DFT results

## hexagonal GaCu₂Y₃Mg₃ (P6̄2m)
WC results
average DOS within approximately ±0.4 eV of the Fermi level: 0.738 states/eV per atom